Calculated properties

crystal  symmetry  case  method  remark  result  measured
C26H16O2  No. 14  (010) plane strained biaxially by +1%  r²SCAN+D3(BJ)-ATM  doubtful: the cell isn't fully relaxed  hole conductivity effective mass (directional harmonic mean) 2.066 m_0; E(ε) − E(0) 0.101 meV atom⁻¹; average in-plane stress (tensile positive) 0.171 GPa  -
Hf2Sn3S4Se6  P3m1  +1.5% biaxial strain in the (0001) plane  r²SCAN+rVV10  -  hole conductivity effective mass (directional harmonic mean) 0.309 m_0  -
Mo2RuTe4  No. 2  -  r2SCAN  doubtful: the gap is so narrow that the bands may be inverted  hole conductivity effective mass (directional harmonic mean) 0.319 m_0  -
Li3AuI4  Amm2  on the lattice of Li3AgI4  rev-vdW-DF2  -  hole conductivity effective mass (directional harmonic mean) 0.695 m_0  -
C20H16Br2  No. 2  under an applied pressure of 1.5 GPa  rVV10  -  hole conductivity effective mass (directional harmonic mean) 2.834 m_0  -
V2MoO8  No. 35  +1.5% [100] uniaxial strain  GLLB-SC  -  hole conductivity effective mass (directional harmonic mean) 2.044 m_0  -
KClF6  No. 166  (11-20) plane strained biaxially by +1.6%  HSE06  doubtful  hole conductivity effective mass (directional harmonic mean) 4.394 m_0  -
SrCu3InSe4  No. 40  -  r2SCAN  -  hole conductivity effective mass (directional harmonic mean) 0.573 m_0  -
C20H16  No. 2  under an applied pressure of 1.5 GPa  rVV10  doubtful: the cell isn't fully relaxed  hole conductivity effective mass (directional harmonic mean) 2.660 m_0  -
Na2SnI4  No. 65  -  PBEsol  doubtful  hole conductivity effective mass (directional harmonic mean) 0.937 m_0  -
In2Ga3P5  No. 8  -  r2SCAN  -  hole conductivity effective mass (directional harmonic mean) 0.225 m_0  -
AgVF6  No. 148  -  r2SCAN  doubtful  hole conductivity effective mass (directional harmonic mean) 2.069 m_0  -
beta-acetonitrile (C2H3N)  No. 36  under an applied pressure of 1 GPa  PBEsol+D3(BJ)  -  hole conductivity effective mass (directional harmonic mean) 1.403 m_0  -
Mg3GeS2Se2  No. 65  -  PBEsol  -  hole conductivity effective mass (directional harmonic mean) 0.440 m_0; Voigt–Reuss–Hill shear modulus 44.59 GPa; Young's modulus E in the Hill approximation 110.5 GPa; median photon energy of the optical transitions 4.351 eV; νH 0.239  -
In3GaP4  No. 38  -  r2SCAN  -  hole conductivity effective mass (directional harmonic mean) 0.190 m_0  -
Cs2PbF2Br4  No. 139  -  HSE06  doubtful  hole conductivity effective mass (directional harmonic mean) 1.157 m_0  -
Y2ScInO6  No. 148  -  LDA+U  doubtful  hole conductivity effective mass (directional harmonic mean) 1.496 m_0  -
SnZnSeTe  P21/m  -  r²SCAN+rVV10  -  hole conductivity effective mass (directional harmonic mean) 0.474 m_0  -
Hf2ZrGeO8  No. 12  -  r2SCAN  -  hole conductivity effective mass (directional harmonic mean) 2.030 m_0  -
copper gallium diselenide  No. 72  -  mTASK  -  hole conductivity effective mass (directional harmonic mean) 0.609 m_0  CuGaSe2 (I-42d): hole mass = 1.2 m_e
Mg2Sc2MnS6  No. 12  -  r2SCAN  doubtful  hole conductivity effective mass (directional harmonic mean) 1.491 m_0  -
MgCu2SiSSe3  No. 1  P1 chemical order, 50% hetero-pairs  r2SCAN  -  hole conductivity effective mass (directional harmonic mean) 0.503 m_0; relative energy vs. the Cm ordering with 67% heteroatomic pairs 15.59 meV atom⁻¹  -
C5H5BO4  P21/c  +1.2% biaxial strain in the (001) plane  r²SCAN+D3(BJ)-ATM  -  hole conductivity effective mass (directional harmonic mean) 2.526 m_0; E(ε) − E(0) 0.237 meV atom⁻¹; average in-plane stress (tensile positive) 0.342 GPa  -
lanthanum tantalate  No. 61  -  r²SCAN+SOC  -  hole conductivity effective mass (directional harmonic mean) 1.519 m_0  -
Na2PtS2  Immm  -1.6% uniaxial strain along [010]  PBEsol  -  hole conductivity effective mass (directional harmonic mean) 1.077 m_0; E(ε) − E(0) 1.301 meV atom⁻¹; uniaxial stress σ (positive in tension) -1.191 GPa  -
Sc3GaAl4N8  No. 8  (010) plane strained biaxially by +1%  PBEsol  doubtful  hole conductivity effective mass (directional harmonic mean) 3.580 m_0  -
CdSn3O4  No. 107  -  LDA  -  hole conductivity effective mass (directional harmonic mean) 0.573 m_0  -
P3Cl14Br  No. 87  -2% [110] uniaxial strain  HSE06  doubtful  hole conductivity effective mass (directional harmonic mean) 5.596 m_0  -
CsNa2AsO4  No. 121  -  r2SCAN  doubtful  hole conductivity effective mass (directional harmonic mean) 1.915 m_0  -
SrPdSb2O6  R3  -  PBEsol  doubtful: two programs disagree under PBEsol  hole conductivity effective mass (directional harmonic mean) 5.492 m_0; elastic modulus C11 78.78 GPa; elastic modulus C12 106.2 GPa; elastic modulus C33 49.98 GPa  -
15R-zinc sulfide  No. 160  (0001) plane strained biaxially by +3%  PBEsol  -  hole conductivity effective mass (directional harmonic mean) 0.382 m_0; E(ε) − E(0) 15.62 meV atom⁻¹; average in-plane stress (tensile positive) 4.344 GPa  unstrained ZnS (phase not stated): hole mass = 0.59 m_e
ScGeBiTe4  -  freestanding sheet, +0.5% in-plane biaxial strain  mTASK  -  hole conductivity effective mass (directional harmonic mean) 0.465 m_0  -